According to DFT-r2SCAN, the (30-31) surface of SrZn5 intermetallic (space group P6/mmm, No. 191) has an E_vac − EF of 3.44 eV.
At the Boltzmann equation in r2SCAN level, zirconium tin oxide (ZrSnO4) (space group Cmmm, No. 65) shows a κL anisotropy (max/min) at 300 K from the r²SCAN phonon BTE of 1.62, a lowest directional κL at 300 K (r2SCAN, phonon BTE) of 24.21 W/(m·K), a r2SCAN average phonon linewidth-to-frequency ratio at 300 K of 1.3 % and an average lattice thermal conductivity at 300 K from the Boltzmann transport equation with r2SCAN of 29.75 W/(m·K).
At the DFT-r2SCAN level, rock-salt PbPo shows a formation energy per atom of -0.36 eV/atom.
At the r2SCAN+rVV10 level, barium thorium sulfide (Ba3ThS7) (space group Imm2, No. 44) shows a formation energy per atom of -2.04 eV/atom.
At the r2SCAN+rVV10 level, D022 Al3Nb shows a magnetization M of 0.00 μB per atom.
At the DFT-r2SCAN level, trirutile Ta2CuO6 shows a formation energy per atom of -2.53 eV/atom.
According to r2SCAN+U+rVV10, the (100) surface of Li2Mn2Si2O7 (space group Ama2) has a VBM depth below vacuum of 4.84 eV.
At the r2SCANh level, Li3SbO4 (space group P2/c, No. 13) shows a calculated lowest direct bandgap of 5.19 eV, a calculated electronic band gap Eg with SOC included of 5.12 eV, a D_calc of 4.60 g/cm3 and a decomposition energy (negative if stable) of -41 meV per atom.